Calculated properties

When HfMoN (P4/nmm) is calculated with r2SCAN, the γ (most stable face and termination) is 1.53 J m⁻².
When Sc17Ir6AsO36 (P1) is calculated with r2SCANh, the average volume per atom is 12 Å³ per atom.
When Ca2Si5N8 (Cc) is calculated with G0W0 from r2SCAN, the calculated G0W0 band gap is 5.40 eV. Measurements on Ca2Si5N8 (Cc) find an optical gap of 4.44 eV (monoclinic).
When the (01-15) face of In6Sn7 (R-3m) is calculated with RPBE, the WF is 3.9 eV.
When AgInTe2 (I-42d) is calculated with r2SCAN+rVV10, the shear modulus G is 14 GPa and the Young modulus is 37 GPa.
We ran an optimally tuned hybrid (PBE-based) on stannite Cu2ZnSiS4 (I-42m) and found that its tuned fraction of short-range exact exchange is 24.7 % and its spread Ω of the Wannier function used in the optimal tuning is 3.66 Å².
When Cu24SbP7Se16S16 (Cm) is calculated with r2SCANh, the formation enthalpy is -0.3 eV per atom.
We ran r2SCAN+rVV10 on LiHf3N4 (I4/mmm) and found that its crystal elongation from the Wulff construction is 1.06, its ECS flatness is 1, its average surface energy γ_avg of the Wulff particle is 1.69 J m⁻², its nanoparticle formation energy (size 5 nm) is -1.710 eV per atom, its sphericity of the equilibrium crystal shape is 0.81 and its relative area of the {001} form in the equilibrium morphology is 29.3 %.
When Pd8Pt7WF48 (R-3) is calculated with r2SCAN0, the average volume per atom is 13 Å³ per atom.
When Na2Ga7Ge (P-4m2) is calculated with r2SCAN+rVV10, the magnetization M is 0.0 μ_B/atom.
We ran HSEsol on Bi7Al16AsSe32 (I4) and found that its bandgap calculated with spin–orbit coupling (SOC) is 2.10 eV, its theoretical density is 5.04 g/cm³ and its decomposition energy ΔEd (compound minus competing phases) is 7 meV/atom.
We ran r2SCAN+rVV10 on LiMgPdSn-type TiFeCoAl and found that its average volume per atom is 12 Å³ per atom.
We ran r2SCAN on the (001) face of Ti4MoIr3 (I4/mmm) and found that its WF is 4.1 eV.
When Sc3AlC2 (P63/mmc) (no spin) is calculated with r2SCAN, the formation enthalpy is -0.5 eV per atom.
We ran r2SCAN on SrMg2V2O8 (I4_1cd) and found that its bulk modulus B0 is 91 GPa.
When Cu2HfSe3 (C2/m) is calculated with HSE06 with spin-orbit coupling, the calculated band gap Eg is 1.1 eV.